Computed values

Crystal & Symmetry & Theory & Result \\
\hline
anti-K2NiF4-type K₄OBr₂ & - & r2SCAN+rVV10 shifted to the HSE06 gap & zero-frequency electronic refractive index 1.61; ε_inf 2.60; real refractive index (589 nm) 1.66; birefringence in the long-wavelength limit 0.018; 589 nm birefringence 0.009; optical absorption edge at 1 μm⁻¹ (direct transitions only) 2.69 eV \\
YCrB4 & Pbam & r2SCAN & ratio of bulk modulus to shear modulus 0.96; compressional wave velocity 9.68 km s⁻¹; shear sound velocity 6.39 km s⁻¹; average speed of sound 6.99 km s⁻¹; θD 972 K; κ_min 2.7 W/(m·K) \\
CuTaSe3 & Pnma & r2SCAN & electron DOS effective mass 2.2 m₀; conduction band effective density of states Nc at room temperature 8.2e+19 cm⁻³; energy of the next conduction band above the lowest one 0.00 eV; hole effective mass 0.91 m₀; hole density-of-states effective mass 1.5 m₀; valence band effective density of states Nv at room temperature 4.6e+19 cm⁻³ \\
tetragonal SrAuIn₅ & No. 123 & r2SCAN & density of states at the Fermi level 0.42 per eV per atom \\